Computed values

When a W atom (bonded to 5 Se at 2.48 to 2.53 Å and 1 W at 3.14 Å; 2.6 Å from the defect's centre; 3.1 Å into the monolayer WSe2 from the other interface) at a Se vacancy (charge -2; 1.6 Å into the monolayer WSe2 from the interface) in a stack of a-HfO₂/ML-WSe₂ is calculated with HSE06 ΔSCF on HSE06+D3(BJ) geometries (remark: atoms' shifts narrowly missed their lab check; one small model of the interface), the W 4f CLS referenced to the mean line inside the monolayer WSe₂ without the defect is -1.41 eV. We ran LAK ΔSCF on r2SCAN geometries on a W atom (bonded to 1 O at 1.99 Å and 10 W at 2.64 to 3.28 Å; 2.3 Å from the defect's centre; in the electrode's outer plane) at an O vacancy (1.8 Å into the monoclinic HfO2(010) from the electrode's outer plane) in a stack of m-HfO₂(010) between two W(110) contacts (5.6 extra O/nm²) (remark: atoms' shifts narrowly missed their lab check; one small model of the interface) and found that its W 4f BE shift vs. the same atom without the defect is -0.29 eV.